Computed values

DFT-PBE run on WMo₄As₄P (#8), +2.4% biaxial strain parallel to (001) finished: density of states N(E) averaged over approximately EF ± 0.2 eV = 0.462 states/eV per atom